DFT results

We ran MS2 on tetragonal BaAuIn₃ (I4mm, #107) ((110) plane strained biaxially by +2%, remaining dimensions unchanged) and found that its density of states within about 0.2 eV of the Fermi energy is 0.411 states/eV per atom. We ran MS-B86bl on YSc2InN (P4/mmm) (+1.5% uniaxial strain along [110], other dimensions held) and found that its density of states within about 0.2 eV of the Fermi energy is 0.491 states/eV per atom, its energy difference ΔE with respect to the unstrained lattice is 2.313 meV atom⁻¹ and its tension-positive uniaxial stress is 3.115 GPa. When tetragonal V₂MoAu (P4/nmm, #129) is calculated with GGA-PBEsol, the density of states within about 0.2 eV of the Fermi energy is 0.773 states/eV per atom, the Hill shear modulus is 72.72 GPa, the Hill-averaged Young's modulus is 195.9 GPa, the elastic stiffness constant C11 is 340.3 GPa, the elastic stiffness constant C12 is 151.1 GPa and the elastic stiffness constant C13 is 163.8 GPa. When orthorhombic Mn₂RhB₂ (Cmmm, #65) (+4.5% shear, axes [010] and [001]) is calculated with HSE, the density of states within about 0.2 eV of the Fermi energy is 0.219 states/eV per atom, the spin polarization near E_F is 35.53 %, the largest on-site spin moment is 3.759 Bohr magnetons, the energy difference ΔE with respect to the unstrained lattice is 9.108 meV atom⁻¹ and the shear stress is 6.068 GPa. We ran r²SCAN on hexagonal Cu₃In (P6₃/mmc, #194) and found that its density of states within about 0.2 eV of the Fermi energy is 0.296 states/eV per atom. We ran optB88-vdW on monoclinic PdAlTe₄ (C2/m, #12) and found that its density of states within about 0.2 eV of the Fermi energy is 0.503 states/eV per atom. We ran DFT-LDA on tetragonal CuNiSb (P4/nmm, #129) and found that its density of states within about 0.2 eV of the Fermi energy is 0.610 states/eV per atom. When trigonal CdSn₂Se₂Te (P3m1, #156) (-1.5% equibiaxial strain in (0001)) is calculated with HSE, the density of states within about 0.2 eV of the Fermi energy is 0.021 states/eV per atom, the energy difference ΔE with respect to the unstrained lattice is 3.123 meV atom⁻¹ and the average in-plane stress (σ_xx + σ_yy)/2 (tensile > 0) is -1.241 GPa. When orthorhombic Cu₂HgSnSe₂Te₂ (Fmm2, #42) (uniaxially strained by +1% along [010], zero transverse strain) is calculated with v2-sregTM, the density of states within about 0.2 eV of the Fermi energy is 0.097 states/eV per atom. When tetragonal CaPtAgGe₂ (I4̄m2, #119) is calculated with PBEsol+U, the density of states within about 0.2 eV of the Fermi energy is 0.464 states/eV per atom. We ran LAK on WMoSiGe3 (Amm2) and found that its density of states within about 0.2 eV of the Fermi energy is 0.094 states/eV per atom. When tetragonal Rh₃Ga₂Al (P4/mmm, #123) (same cell size and shape as Co₃Ga₂Al) is calculated with AM05, the density of states within about 0.2 eV of the Fermi energy is 0.269 states/eV per atom.